Computed values

Calculations on a neutral C vacancy (site 6 of 8) in SnSi7C8 (space group Pm) (32-atom cell) with PBEsol yield a mean outward NN displacement Δr around the defect of 0.004 angstrom and a maximum atomic displacement in the host lattice of 0.129 angstrom. Calculations on a neutral P-on-As antisite in Al2PAs (space group R3m) (52-atom cell) with PBE yield a mean outward NN displacement Δr around the defect of -0.067 angstrom and a maximum atomic displacement in the host lattice of 0.068 angstrom. With PBEsol, we obtain for a neutral H vacancy (site 2 of 2) in NaH2As3O9 (space group P-1) (30-atom cell) a mean outward NN displacement Δr around the defect of 0.007 angstrom and a maximum atomic displacement in the host lattice of 0.087 angstrom. With PBE, we obtain for a neutral arsenic monovacancy (site 4 of 5) in ordered Ga0.8Al0.2As (space group No. 160) (30 atoms/cell) a mean outward NN displacement Δr around the defect of -0.192 angstrom and a maximum atomic displacement in the host lattice of 0.469 angstrom. Calculations on a neutral cadmium monovacancy in Cu2CdO4 (space group No. 141) (28 atoms/cell) with LDA yield a mean outward NN displacement Δr around the defect of 0.084 angstrom and a maximum atomic displacement in the host lattice of 0.105 angstrom. With PBE, we obtain for a neutral oxygen monovacancy in rutile GeO2 (24 atoms/cell) a mean outward NN displacement Δr around the defect of -0.035 angstrom and a maximum atomic displacement in the host lattice of 0.105 angstrom. Calculations on a neutral tungsten monovacancy in WMoS2Se2 (space group No. 156) (24 atoms/cell) with PBE+D3(BJ) yield a mean outward NN displacement Δr around the defect of -0.037 angstrom and a maximum atomic displacement in the host lattice of 0.173 angstrom. With PBE, we obtain for a neutral V vacancy in ScV4N5 (space group P4/mmm) (30-atom cell) a mean outward NN displacement Δr around the defect of 0.103 angstrom and a maximum atomic displacement in the host lattice of 0.197 angstrom.